* CoCuInSb in Pmn21, +2.4% biaxial strain in the (001) plane: DFT (PBE) maximum first-shell Sb–neighbour separation r_max 2.754 Å, strain perpendicular to the (001) plane -2.248 %
* Ga3AlSb3As in #38, ε_biax = -1.2% in the (001) plane: DFT (PBE) maximum first-shell Sb–neighbour separation r_max 2.701 Å, strain perpendicular to the (001) plane 1.072 %
* BAl3Sb4 in #25, under 4.5 GPa pressure: DFT (PBEsol) maximum first-shell Sb–neighbour separation r_max 2.734 Å, dilatation ΔV/V -13.38 %
* FeSb2 in #58, ε_biax = -0.75% in the (010) plane: DFT (PBEsol) maximum first-shell Sb–neighbour separation r_max 2.539 Å, strain perpendicular to the (010) plane 0.296 %
* Ga4Al2Sb2PN3 in #6, +2.4% strain applied along the [001] axis: DFT (PBEsol) maximum first-shell Sb–neighbour separation r_max 2.775 Å, average transverse strain -0.656 %
* Au4In7Sb in #38, under 4 GPa pressure: DFT (PBEsol) maximum first-shell Sb–neighbour separation r_max 2.810 Å, dilatation ΔV/V -4.666 %
* ordered Ga0.4Al0.6Sb in #8, ε_biax = -1.5% in the (001) plane: DFT (PBE) maximum first-shell Sb–neighbour separation r_max 2.692 Å, strain perpendicular to the (001) plane 1.125 %
* Li2H2SbCl in Pm, at 5 GPa: DFT (PBE) maximum first-shell Sb–neighbour separation r_max 1.731 Å, dilatation ΔV/V -24.70 %
* GaAlPSb in #25: DFT (PBEsol) maximum first-shell Sb–neighbour separation r_max 2.616 Å
* nisbite (NiSb2): DFT (r2SCAN) maximum first-shell Sb–neighbour separation r_max 2.886 Å
* InSb in Pmmn, -2% uniaxial strain along [010]: DFT (PBE) maximum first-shell Sb–neighbour separation r_max 3.317 Å, average transverse strain 0.674 %
* BiSb3Te6 in #8, ε_biax = +1% in the (001) plane: PBE+D3(BJ) maximum first-shell Sb–neighbour separation r_max 3.299 Å, strain perpendicular to the (001) plane -1.288 %
* SbSBr in #62, ε_biax = +0.75% in the (001) plane: PBE+D3(BJ) maximum first-shell Sb–neighbour separation r_max 2.940 Å, strain perpendicular to the (001) plane -0.749 %
* ZrSb2 in #70, ε_biax = -2.25% in the (100) plane: DFT (PBE) maximum first-shell Sb–neighbour separation r_max 3.265 Å, strain perpendicular to the (100) plane 2.023 %
* BaCaSb4 in Pm, -1% biaxial strain in the (100) plane: DFT (PBEsol) maximum first-shell Sb–neighbour separation r_max 3.602 Å, strain perpendicular to the (100) plane 0.984 %
* BiInSb2Te6 in Cm, +1% uniaxial strain along [010]: PBE+D3(BJ) maximum first-shell Sb–neighbour separation r_max 3.234 Å, average transverse strain -0.355 %
* Bi3SbTe6 in #6, ε_biax = +3% in the (001) plane: PBE+D3(BJ) maximum first-shell Sb–neighbour separation r_max 3.244 Å, strain perpendicular to the (001) plane -3.400 %
* CuSb4AlTe8 in C2/m, +2% uniaxial strain along [010]: rev-vdW-DF2 maximum first-shell Sb–neighbour separation r_max 3.309 Å, average transverse strain -0.682 %
* Sb2V2P3Cl3 in Pmm2, at 1 GPa: DFT (PBEsol) maximum first-shell Sb–neighbour separation r_max 2.689 Å, dilatation ΔV/V -2.470 %
* TaSb2VO10 in #38, ε_biax = +0.75% in the (010) plane: DFT (PBEsol) maximum first-shell Sb–neighbour separation r_max 2.012 Å, strain perpendicular to the (010) plane -0.189 %
* BaSb2 in #11, ε_biax = +3% in the (001) plane: DFT (r2SCAN) maximum first-shell Sb–neighbour separation r_max 2.959 Å, strain perpendicular to the (001) plane -3.381 %
* GaAlAsSb in Pmm2, -2.25% uniaxial strain along [100]: DFT (PBEsol) maximum first-shell Sb–neighbour separation r_max 2.630 Å, average transverse strain 0.555 %
* Sb2STe2 in #8, under 4.5 GPa pressure: r2SCAN+D3(BJ) maximum first-shell Sb–neighbour separation r_max 3.114 Å, dilatation ΔV/V -12.74 %
* Ag3In3SnSb in Pm, +1.2% biaxial strain in the (010) plane: DFT (r2SCAN) maximum first-shell Sb–neighbour separation r_max 3.011 Å, strain perpendicular to the (010) plane -1.905 %